Simulation summary

AM05 predicts that hexagonal MgAuB4 [P6/mmm, no. 191] (1:1 superlattice) has a mean atomic volume of 9.9 Å3/atom.
mBEEF gives monoclinic Sr4BiSbBr2 [P2_1/m, no. 11] (2:2 superlattice) an effective mass of electrons of 0.29 m₀.
r²SCAN gives YGe2 [P6/mmm] a density of states N(E) averaged over approximately EF ± 0.4 eV of 0.446 states/eV per atom.
r²SCAN+SOC predicts that rhombohedral Sc4CuAuZnAl [R-3m, no. 166] (2:2 superlattice) has a density of states N(E) averaged over approximately EF ± 0.4 eV of 0.715 states/eV per atom.
GGA-PBEsol gives orthorhombic RbKNb2O6 [Amm2, no. 38] (1:1 superlattice) an effective mass of electrons of 0.51 m₀.
PET-OMat-S (machine-learned potential) predicts that monoclinic Hf2Fe7 [C2/m, no. 12] has a bulk modulus B of 147 GPa.
AM05 predicts that Lu3PbC [Pm-3m] has a density of states N(E) averaged over approximately EF ± 0.4 eV of 0.413 states/eV per atom.
HSE03 gives rhombohedral AcHFI [R3m, no. 160] a theoretical electronic band gap of 4.48 eV.
MACE-MPA-0 (machine-learned potential) predicts that orthorhombic TaNbRu2Co2Pt2 [Pmmm, no. 47] (1:1 superlattice) has a bulk modulus B of 273 GPa.
PET-MAD-S 1.6 (machine-learned potential) gives orthorhombic Hf4GaSn [Pbcm, no. 57] (2:2 superlattice) a mean atomic volume of 20.9 Å3/atom.
MVS gives hexagonal AlAg [P-6m2, no. 187] (3:3 superlattice) a density of states N(E) averaged over approximately EF ± 0.4 eV of 0.311 states/eV per atom.
PET-OMat-S (machine-learned potential) gives hexagonal SrLiP [P-6m2, no. 187] a mean atomic volume of 22.6 Å3/atom.
TASK gives monoclinic Ba2CPNIBr [Cm, no. 8] (1:1 superlattice) a directionally averaged hole effective mass (harmonic mean) of 2.086 m₀ and a median optical transition energy of 8.552 eV.
HSE gives Y2CuAgO4 [P-6m2] (1 + 1 superlattice) a theoretical electronic band gap of 3.44 eV.
MVS predicts that rhombohedral Ta2NbMo3 [R-3m, no. 166] has a density of states N(E) averaged over approximately EF ± 0.4 eV of 0.659 states/eV per atom.
GGA-PBEsol predicts that trigonal TaNbIr6 [P-3m1, no. 164] (2:2 superlattice) has a mean atomic volume of 14.6 Å3/atom.